DFT results

r²SCAN+rVV10 run on initially clean Al(111) after adsorption of 29.0 O atoms per nm², 0.83 nm² cell (remark: a rebuilt layer, which a real surface needn't reach; from a provisional projection) finished: mean ICOHP of the intact Al–Al back bonds before modification, for surface Al bonded to 1 O of the added atoms = -1.90 eV, bond-averaged ICOHP for intact back bonds from surface Al with 1 added O to neighboring Al, after modification = -2.09 eV